Simulation summary

formula & space group & system & theory & remark & specific surface energy [J m-2] \\
\hline
FeCoHfSi2 & I-4m2 & (100) surface, 5.6 Å film & PBEsol & - & 2.91 \\
Ni4CuAl3 & P4/mmm & (110) surface, 10.2 Å film & PBEsol & - & 1.86 \\
In2Al(0 1 0) surface & Fddd & thickness t = 7.2 Å & PBEsol & - & 0.61 \\
CaCuAs(1 1 0) surface & I41md & thickness t = 7.2 Å & LDA & doubtful: it includes the strain energy of another functional's geometry & 0.96 \\
Hf4NbC2N3(1 1 0) surface & I4mm & thickness t = 9.0 Å & r2SCAN+SOC & doubtful: it includes the strain energy of another functional's geometry & 1.61 \\
Al2SiSe(1 1 0) surface & I-42d & thickness t = 4.0 Å & r2SCAN+D3(BJ) & doubtful: it includes the strain energy of another functional's geometry & 0.73 \\
ScTiGe4(0 1 0) surface & Amm2 & thickness t = 5.6 Å & PBEsol & doubtful: the cell's symmetry or starting geometry may have kept it from a lower structure & 1.72 \\
W4Ni3 & Cm & (010) surface, 6.6 Å film & r2SCAN & doubtful: the cell's symmetry or starting geometry may have kept it from a lower structure & 2.88 \\
half-Heusler TiIrAs & F-43m & (110) surface, 4.2 Å film & MACE-MPA-0 (machine-learned potential) & - & 1.41 \\
Au3Ag6In2(1 0 0) surface & C2/m & thickness t = 8.7 Å & r2SCAN & - & 0.98 \\
FeIr2Pt(1 0 0) surface & I-4m2 & thickness t = 7.6 Å & MS-PBEl & doubtful: it includes the strain energy of another functional's geometry & 2.71 \\
Rb2AuCl & R-3m & (10-10) surface, 5.4 Å film & PBEsol & - & 0.19 \\
BaNi3(11-20) surface & P63/mmc & thickness t = 10.2 Å & PBEsol & - & 1.33 \\
Zr4ZnGaC2 & P-6m2 & (11-20) surface, 8.2 Å film & LDA & doubtful: it includes the strain energy of another functional's geometry & 1.96 \\
Sc3In2Se6(0 1 0) surface & C2/m & thickness t = 5.8 Å & LDA & doubtful: it includes the strain energy of another functional's geometry & 1.02 \\
BaCu2Al(10-10) surface & P63/mmc & thickness t = 11.1 Å & PBEsol & - & 1.15 \\